DFT results

crystal  symmetry  functional  equilibrium volume at 300 K (r2SCAN + phonons) [Å^3/atom]
ScNiZn  Cmcm  r2SCAN, at 300 K with vibrations  15.44
Hf$_2$GeSb$_3$  P$\bar{4}$m2  r2SCAN, at 300 K with vibrations  22.53
V$_4$NiCuO$_{12}$  C2  r2SCAN, at 300 K with vibrations  13.03
scheelite-type SmAsO$_4$  -  r2SCAN, at 300 K with vibrations  12.40